Calculated properties

Substitutional W on the B site in h-BN (space group P63/mmc) was studied in DFT-HSE06, where its nearest-neighbour W–N distance, charge state -1 equals 1.95 angstrom, its magnitude of the W displacement from its lattice site for defect charge -1 equals 1.43 angstrom, its nearest-neighbour W–N distance, charge state -2 equals 2.01 angstrom and its magnitude of the W displacement from its lattice site for defect charge -2 equals 1.45 angstrom.
Within DD-RSH-CAM, substitutional W on the Al site in Al7N8Sc (space group Cm) (alloy with ordered site occupancy, 2a crystallographic site with 4 adjacent nitrogen atoms, 1.91 Å away on average) is found to have a nearest-neighbour W–N distance, charge state 0 of 2.00 angstrom, a magnitude of the W displacement from its lattice site for defect charge 0 of 0.26 angstrom, a nearest-neighbour W–N distance, charge state -1 of 1.98 angstrom, a magnitude of the W displacement from its lattice site for defect charge -1 of 0.28 angstrom, a nearest-neighbour W–N distance, charge state -2 of 2.04 angstrom and a magnitude of the W displacement from its lattice site for defect charge -2 of 0.33 angstrom.